First-principles data

* hcp Dy in P63/mmc: r2SCAN+rVV10 (remark: 4f moments left out) spin moment of Dy 0.34 μB; vs experiment: ordered moment = 10 μB (hcp, for Dy, approximate)